Simulation summary

## ferberite (WFeO4)
r²SCAN+U results
density: 7.46 g/cm³
energy above competing phases: -78 meV/atom
measured: density = 7.51 g/cm³ (ferberite, 298 K)

## CdBiBa2O6 [No. 225]
G₀W₀@r²SCAN results
narrowing of the bands at the Fermi level by G0W0 from r2SCAN: -3 %
occupied bandwidth by G0W0 from r2SCAN: 7.33 eV
quasiparticle weight Z at the Fermi level by G0W0 from r2SCAN: 0.53

## Al2IrRe2 [No. 139]
PBEsol results
formation energy: -0.52 eV/atom

## TcVN4H4 [No. 57]
r²SCAN+rVV10 with the gap of HSE06, with independent particles results
highest principal refractive index at 1550 nm: 3.44

## Sc2SiBSe [P63/mmc]
r²SCAN results
shear modulus: 86 GPa
Young's modulus: 208 GPa

## Sn6Cu6Pb3Sr3Ba6Sb2S32 [No. 1]
HSE06 results
theoretical band gap: 2.17 eV

## Be3SiP2S2 [No. 115]
r²SCANh results
net magnetic moment: 0.00 μB/atom

## ScY2N2Cl [No. 194]
r²SCAN results
root-mean-square Fermi velocity: 3.91 10⁵ m/s
plasma frequency along a: 3.13 eV
plasma frequency along b: 3.13 eV
plasma frequency along c: 1.66 eV

## In3AuPd2Ti3Li2 [No. 44]
HSEsol results
volume: 16.6 Å³/atom

## AgCdSbSe4 [I-4], (101) surface
r²SCAN+rVV10 results
surface energy: 0.42 J/m2

## tungstenite (WS2) [No. 194]
Boltzmann equation in r²SCAN+rVV10 results
share of the lattice thermal conductivity that is tunnelling between modes at 300 K by the Boltzmann equation in r2SCAN: 0.02 %
ratio of the best direction's lattice thermal conductivity to the worst's at 300 K by the Boltzmann equation in r2SCAN: 52.30
lattice thermal conductivity in its worst direction at 300 K by the Boltzmann equation in r2SCAN: 3.85 W/(m K)
mean width of the phonons, as a share of their frequency, at 300 K by the Boltzmann equation in r2SCAN: 0.13 %
mean lattice thermal conductivity in r2SCAN with dispersion forces at 300 K: 135.6 W/(m K)
measured: thermal conductivity = 53 W/(m K) (bilayer)

## AlZn2Cu6 [No. 164]
r²SCAN results
volume: 12.1 Å³/atom

## Ta3RhIn2O6F12 [No. 147]
HSE06 results
theoretical band gap: 4.35 eV

## Pb4HfSn3O12 [R3]
r²SCAN+rVV10 results
bulk modulus: 48 GPa

## Mo3In2ZnN6 [No. 160]
r²SCAN+rVV10 results
volume: 12.0 Å³/atom

## In3S4 [C2/m]
linear response in r²SCAN results
electron-phonon coupling λ: 0.64